When Ca substituting for Pb (CaPb) in rocksalt lead(II) selenide is calculated with hybrid DFT (HSE06) (remark: this method missed its lab check), the sole stable charge state is 0.00 e. We ran harmonic transition-state theory on optB88-vdW//rev-vdW-DF2 on the reaction Cu(P(CH3)3)(acac)* + H* → Cu(P(CH3)3)* + Hacac* on Al/Cu-terminated θ-CuAl2(101) (Hacac: acetylacetone (enol), acac: acetylacetonate) (remark: the same calculation in rev-vdW-DF2 missed its lab check on barriers; only an estimate, as no saddle converged) and found that its log10 of the site-normalized forward rate constant in s⁻¹ at unit coverages, 200 °C is 4.0, its log10 of the site-normalized forward rate constant in s⁻¹ at unit coverages, 300 °C is 5.6, its log10 of the site-normalized forward rate constant in s⁻¹ at unit coverages, 400 °C is 6.6 and its log10 of the backward rate constant in site⁻¹ s⁻¹ at 300 °C and unit coverages is 6.5. When a Si atom (bonded to 3 O and C) of intact adsorbed Si(nPr)(OMe)3 on clean Ru(0001) (surface coverage 0.63 nm⁻²) is calculated with PBEsol ΔSCF on r2SCAN+rVV10 geometries (remark: not checked against measurements), the core-level Si 2p3/2 binding-energy shift (relative to Si bonded to 3 O and C in gaseous Si(nPr)(OMe)3, after adding the adsorbate-free surface's work function) is 0.42 eV. We ran PBEsol on HSE06 geometries on interstitial H next to interstitial H in ZrSiO4 (space group I41/amd) (charge +1, spin 1/2, about C1 symmetry) (remark: this charge is never the stable one) and found that its total spin population on the H atoms is 0.02 electrons, its total spin population on the O atoms is 0.22 electrons, its total spin population on the Si atoms is 0.03 electrons and its total spin population on the Zr atoms is 0.73 electrons. When the ligand transfer F* + AlCl3 → Cl* + AlFCl2, which hands Cl to a top Hf atom (originally bonded to 6 F) on HfF$_4$ (100) (periodic surface cell, 1.52 nm² in area) is calculated with r2SCAN+rVV10 (remark: this method missed its lab check on barriers; a more strongly bound state lies off this path), the max_(i<j) (E$_j$ − E$_i$) along the reaction path, including desorption is 2.04 eV. We ran r2SCAN-D4/SMD//B3LYP-D4 on the aqueous cleavage of the Ge-Si bond of Ge(OH)3-SiH3 (a cluster model of SiGe) by NH2O⁻ (3 further explicit waters, etchant at 1 mol/L, associative path) (remark: this method missed its lab check) and found that its Gibbs free energy of the product complex relative to the separated reactants at 25 °C is -33.0 kJ mol⁻¹. When the reaction O-H* + O-AlMe(OiPr)* → (O)2Al(OiPr)* + CH4 (later ligand exchange; following O-H* + AlMe2(OiPr) → O-AlMe(OiPr)* + CH4; the grafted Al is bonded to one O and one OH of the surface) on amorphous Ta2O5 with 4.7 OH per nm² (1.27 nm² cell) is calculated with r2SCAN+rVV10 (remark: not checked against measurements; may be largely strain; one patch of a glass that a learned potential made), the reaction energy with products at infinite separation is -0.35 eV, the energy change of reaction up to the adsorbed products is -0.53 eV and the desorption energy E$_{des}$ (gaseous product) is 0.19 eV. We ran HSE06-D3(BJ)//r2SCAN+rVV10 with a ωB97M-V cluster correction on the reaction N-H* + CoCp(CO)2 → N-Co(CO)2* + CpH (first ligand exchange) on β-Si$_3$N$_4$(0001) surface with 6.0 NH$_2$/nm² and 6.0 NH/nm² (slab model with a 1.50 nm² lateral cell) (remark: r2SCAN+rVV10 missed its lab check on barriers; the path ends above the lowest product, and the step's own rise may be far lower) and found that its ΔE‡_overall, largest rise from any state to a subsequent one, desorption step included is 2.59 eV. We ran hybrid DFT (HSE06) on Pt on Al's site in α-Al2O3 (space group R-3c) (charge -1, spin 1, about C3 symmetry, nucleus: O with 3 Al at 1.81 to 1.95 Å and 1 Pt at 2.22 Å, 2.22 Å from the atom with the most spin, mean of 3 alike) and found that its ¹⁷O isotropic hyperfine coupling constant is -39.8 MHz, its ¹⁷O dipolar hyperfine coupling T (A∥ = a$_{iso}$ + 2T) is -9.26 MHz, its ¹⁷O quadrupole coupling constant is 2.21 MHz, its quadrupolar asymmetry parameter η$_Q$ is 0.62, its net spin within the atom's Voronoi cell is 0.104 electrons and its N$_s$↑ − N$_s$↓ in the atom's PAW sphere is 0.009 electrons. When Ge on Si's site next to interstitial Li in alpha-quartz SiO2 (space group P3221) (charge 0, spin 1/2, about C1 symmetry) is calculated with PBEsol on HSE06 geometries (remark: this charge is never the stable one), the total spin population on the Ge atoms is 0.43 electrons, the total spin population on the Li atoms is 0.00 electrons, the total spin population on the O atoms is 0.54 electrons and the total spin population on the Si atoms is 0.02 electrons. We ran ωB97M-V//r2SCAN+rVV10 on the ligand transfer O* + PCl3 → O-PCl2* + Cl*, which hands Cl to a top Zr atom (originally bonded to 6 O) on bare monoclinic ZrO2(-111) (1.33 nm² cell) (remark: not checked against measurements; other bonds change too) and found that its reaction energy relative to the separated reactants is -3.13 eV. We ran vdW-DF2 on AsH3 adsorbed on bare Ni(111) (coverage 1.20 per nm², reacted: split into As (on Ni) and 3 × H (on Ni), 3 As-H bonds opened) (remark: the same calculation in r2SCAN+rVV10 missed its lab check; other products may be lower) and found that its reactive adsorption energy relative to the gas-phase molecule (negative = exothermic) is -2.34 eV.